First-principles data

At the TM level, a neutral Cd vacancy (site 4 of 6) in MgCd6SeTe6 in R3m (42-atom cell) shows a calculated widest gap near the Fermi level of 0.844 eV and a calculated gap between filled and empty levels of 0.000 eV.